DFT results

trigonal Cu3Ni3Co4 in P3m1, #156 was studied in PET-OMat-S (machine-learned potential), where its C44 equals 57.44 GPa and its Poisson's ratio νH in the Hill approximation equals 0.317.
Within DFT-PBEsol, tetragonal AuRb4KO2Te in P4/mmm, #123 is found to have a C44 of 7.29 GPa, a Γ-point frequency of the computational cell's topmost phonon branch of 585.9 cm⁻¹, a mixing enthalpy with respect to P4/mmm K5AuO2Te and P4/mmm Rb5AuO2Te of 5.134 meV/atom, a Poisson's ratio νH in the Hill approximation of 0.300, a longitudinal sound velocity vl (polycrystalline) of 2.931 km/s and a polycrystalline transverse sound velocity of 1.567 km/s.
TaPtNiCu in I-4m2 was studied in EAM (force field), where its C44 equals 85.46 GPa, its Poisson's ratio νH in the Hill approximation equals 0.384, its longitudinal sound velocity vl (polycrystalline) equals 4.126 km/s, its polycrystalline transverse sound velocity equals 1.790 km/s and its Debye temperature from elastic wave velocities equals 254.1 K.
Within PET-OMAD-S (machine-learned potential), SrTiSb2 in R-3m is found to have a C44 of 45.74 GPa, a Poisson's ratio νH in the Hill approximation of 0.276, a longitudinal sound velocity vl (polycrystalline) of 4.027 km/s, a polycrystalline transverse sound velocity of 2.241 km/s and a Debye temperature from elastic wave velocities of 246.9 K.
Within MACE-MPA-0 (machine-learned potential), D1a Ni4Mo is found to have a C44 of 125.2 GPa, a Poisson's ratio νH in the Hill approximation of 0.319, a longitudinal sound velocity vl (polycrystalline) of 6.057 km/s, a polycrystalline transverse sound velocity of 3.122 km/s and a Debye temperature from elastic wave velocities of 457.6 K.
Within DFT-PBEsol, cubic Sn2Rh in Fm-3m, #225 is found to have a C44 of 31.96 GPa, a Poisson's ratio νH in the Hill approximation of 0.365, a longitudinal sound velocity vl (polycrystalline) of 4.229 km/s, a polycrystalline transverse sound velocity of 1.949 km/s and a Debye temperature from elastic wave velocities of 236.9 K.
Within SevenNet-l3i5 (machine-learned potential), trigonal Co2ZrP2 in P-3m1, #164 is found to have a C44 of 78.55 GPa, a Poisson's ratio νH in the Hill approximation of 0.350, a longitudinal sound velocity vl (polycrystalline) of 6.221 km/s, a polycrystalline transverse sound velocity of 2.986 km/s and a Debye temperature from elastic wave velocities of 414.3 K.
Within MACE-MPA-0 (machine-learned potential), rhombohedral W5Ti2 in R-3m, #166 is found to have a C44 of 116.9 GPa and a Poisson's ratio νH in the Hill approximation of 0.327.
Within EAM (force field), rhombohedral Mo3Ta4 in R-3m, #166 is found to have a C44 of 79.92 GPa, a Poisson's ratio νH in the Hill approximation of 0.321, a longitudinal sound velocity vl (polycrystalline) of 4.825 km/s, a polycrystalline transverse sound velocity of 2.475 km/s and a Debye temperature from elastic wave velocities of 321.5 K.
Within MACE-MPA-0 (machine-learned potential), LaY2In in I-4m2 is found to have a C44 of 30.72 GPa, a Poisson's ratio νH in the Hill approximation of 0.246, a longitudinal sound velocity vl (polycrystalline) of 3.565 km/s, a polycrystalline transverse sound velocity of 2.068 km/s and a Debye temperature from elastic wave velocities of 219.8 K.
tetragonal K2Mg2AsBi in P4mm, #99 was studied in hybrid DFT (HSE06), where its C44 equals 12.66 GPa, its Poisson's ratio νH in the Hill approximation equals 0.223, its longitudinal sound velocity vl (polycrystalline) equals 3.532 km/s, its polycrystalline transverse sound velocity equals 2.110 km/s and its Debye temperature from elastic wave velocities equals 223.1 K.
Within DFT-PBEsol, RhCoAl2 in Fm-3m is found to have a C44 of 127.1 GPa, a Poisson's ratio νH in the Hill approximation of 0.285, a longitudinal sound velocity vl (polycrystalline) of 6.779 km/s, a polycrystalline transverse sound velocity of 3.715 km/s and a Debye temperature from elastic wave velocities of 534.7 K.
Al2SiSe in I-42d was studied in hybrid DFT (HSE06), where its C44 equals 44.91 GPa, its Poisson's ratio νH in the Hill approximation equals 0.269, its longitudinal sound velocity vl (polycrystalline) equals 6.293 km/s, its polycrystalline transverse sound velocity equals 3.539 km/s and its Debye temperature from elastic wave velocities equals 410.1 K.
Within DFT-PBEsol, tetragonal Pd2ZrMg in P4/mmm, #123 is found to have a C44 of 47.25 GPa.
Within MACE-MPA-0 (machine-learned potential), tetragonal Ag4Pd5Pt in P4/mmm, #123 is found to have a C44 of 63.87 GPa, a Poisson's ratio νH in the Hill approximation of 0.342, a longitudinal sound velocity vl (polycrystalline) of 3.900 km/s, a polycrystalline transverse sound velocity of 1.911 km/s and a Debye temperature from elastic wave velocities of 251.5 K.
tetragonal Sn2Pb2Te3S in P4/mmm, #123 was studied in SevenNet-0 (machine-learned potential), where its C44 equals 13.48 GPa, its Γ-point frequency of the computational cell's topmost phonon branch equals 87.94 cm⁻¹, its Poisson's ratio νH in the Hill approximation equals 0.293, its longitudinal sound velocity vl (polycrystalline) equals 3.333 km/s, its polycrystalline transverse sound velocity equals 1.805 km/s and its Debye temperature from elastic wave velocities equals 187.9 K.
hexagonal NbHf2B6 in P6/mmm, #191 was studied in PET-MAD-S 1.6 (machine-learned potential), where its C44 equals 223.0 GPa, its Γ-point frequency of the computational cell's topmost phonon branch equals 747.5 cm⁻¹, its Poisson's ratio νH in the Hill approximation equals 0.146, its longitudinal sound velocity vl (polycrystalline) equals 6.938 km/s, its polycrystalline transverse sound velocity equals 4.468 km/s and its Debye temperature from elastic wave velocities equals 685.6 K.
Within PET-OMat-S (machine-learned potential), tetragonal Ga2MgGeN4 in I-42m, #121 is found to have a C44 of 135.9 GPa, a Poisson's ratio νH in the Hill approximation of 0.248, a longitudinal sound velocity vl (polycrystalline) of 7.414 km/s, a polycrystalline transverse sound velocity of 4.292 km/s and a Debye temperature from elastic wave velocities of 621.2 K.
Cd2SePo in I-42d was studied in PET-MAD-S 1.6 (machine-learned potential), where its C44 equals 17.25 GPa, its Γ-point frequency of the computational cell's topmost phonon branch equals 169.8 cm⁻¹, its Poisson's ratio νH in the Hill approximation equals 0.362, its longitudinal sound velocity vl (polycrystalline) equals 2.988 km/s, its polycrystalline transverse sound velocity equals 1.390 km/s and its Debye temperature from elastic wave velocities equals 145.0 K.
rhombohedral TiHf3K4S8 in R-3m, #166 was studied in PET-MAD-S 1.6 (machine-learned potential), where its C44 equals 36.67 GPa, its Γ-point frequency of the computational cell's topmost phonon branch equals 329.1 cm⁻¹, its mixing enthalpy with respect to R-3m KHfS2 and R-3m KTiS2 equals -11.02 meV/atom, its Poisson's ratio νH in the Hill approximation equals 0.260, its longitudinal sound velocity vl (polycrystalline) equals 4.677 km/s and its polycrystalline transverse sound velocity equals 2.664 km/s.
tetragonal AlCd2AgTe4 in I-42m, #121 was studied in PET-MAD-S 1.6+D3(BJ) (machine-learned potential), where its C44 equals 19.54 GPa, its Γ-point frequency of the computational cell's topmost phonon branch equals 299.3 cm⁻¹, its Poisson's ratio νH in the Hill approximation equals 0.359, its longitudinal sound velocity vl (polycrystalline) equals 3.331 km/s, its polycrystalline transverse sound velocity equals 1.560 km/s and its Debye temperature from elastic wave velocities equals 164.3 K.
Within MACE-MPA-0 (machine-learned potential), delafossite CuScO2 in R-3m is found to have a C44 of 18.90 GPa, a Poisson's ratio νH in the Hill approximation of 0.360, a longitudinal sound velocity vl (polycrystalline) of 6.613 km/s, a polycrystalline transverse sound velocity of 3.092 km/s and a Debye temperature from elastic wave velocities of 439.6 K.
Within PET-OMat-S (machine-learned potential), hexagonal RhV2C in P6_3/mmc, #194 is found to have a C44 of 71.50 GPa, a Poisson's ratio νH in the Hill approximation of 0.301, a longitudinal sound velocity vl (polycrystalline) of 6.890 km/s, a polycrystalline transverse sound velocity of 3.675 km/s and a Debye temperature from elastic wave velocities of 540.1 K.
Within MACE-MPA-0 (machine-learned potential), monoclinic Ag3CsTe2 in C2/m, #12 (remark: doubtful: it relaxed to a cell whose proportions differ from the given one's by over 8%) is found to have a C44 of 9.56 GPa, a Poisson's ratio νH in the Hill approximation of 0.284, a longitudinal sound velocity vl (polycrystalline) of 2.055 km/s, a polycrystalline transverse sound velocity of 1.128 km/s and a Debye temperature from elastic wave velocities of 109.2 K.
rhombohedral Sn3In5Au4 in R3m, #160 was studied in SevenNet-0 (machine-learned potential), where its C44 equals 7.48 GPa and its Poisson's ratio νH in the Hill approximation equals 0.436.
hexagonal Cd3SSeTe in P6_3mc, #186 was studied in Stillinger-Weber (force field), where its C44 equals 26.46 GPa, its Poisson's ratio νH in the Hill approximation equals 0.268, its longitudinal sound velocity vl (polycrystalline) equals 3.947 km/s, its polycrystalline transverse sound velocity equals 2.224 km/s and its Debye temperature from elastic wave velocities equals 240.8 K.
Y2AuCuSi2 in P-6m2 was studied in PET-MAD-S 1.6 (machine-learned potential), where its C44 equals 55.20 GPa, its Poisson's ratio νH in the Hill approximation equals 0.269, its longitudinal sound velocity vl (polycrystalline) equals 4.845 km/s, its polycrystalline transverse sound velocity equals 2.723 km/s and its Debye temperature from elastic wave velocities equals 333.8 K.
Within MACE-MPA-0 (machine-learned potential), Mg2CdHgSe4 in P3m1 is found to have a C44 of 13.46 GPa, a Poisson's ratio νH in the Hill approximation of 0.342, a longitudinal sound velocity vl (polycrystalline) of 3.540 km/s, a polycrystalline transverse sound velocity of 1.736 km/s and a Debye temperature from elastic wave velocities of 189.2 K.
KInSbH in R3m was studied in PET-OMat-S+D3(BJ) (machine-learned potential), where its C44 equals 7.74 GPa, its Poisson's ratio νH in the Hill approximation equals 0.278, its longitudinal sound velocity vl (polycrystalline) equals 3.081 km/s, its polycrystalline transverse sound velocity equals 1.709 km/s and its Debye temperature from elastic wave velocities equals 185.7 K.
Sc4Ru3Co in I4/mmm was studied in SevenNet-0 (machine-learned potential), where its C44 equals 34.91 GPa, its Poisson's ratio νH in the Hill approximation equals 0.376, its longitudinal sound velocity vl (polycrystalline) equals 5.499 km/s, its polycrystalline transverse sound velocity equals 2.455 km/s and its Debye temperature from elastic wave velocities equals 325.0 K.
Within MACE-MPA-0 (machine-learned potential), tetragonal Ga5Co2Hf in I4/mmm, #139 is found to have a C44 of 62.95 GPa, a Poisson's ratio νH in the Hill approximation of 0.294, a longitudinal sound velocity vl (polycrystalline) of 4.684 km/s, a polycrystalline transverse sound velocity of 2.530 km/s and a Debye temperature from elastic wave velocities of 343.6 K.
Within MACE-MPA-0 (machine-learned potential), tetragonal AlPtCa in P4/nmm, #129 is found to have a C44 of 39.57 GPa, a Poisson's ratio νH in the Hill approximation of 0.299, a longitudinal sound velocity vl (polycrystalline) of 3.808 km/s, a polycrystalline transverse sound velocity of 2.038 km/s and a Debye temperature from elastic wave velocities of 244.3 K.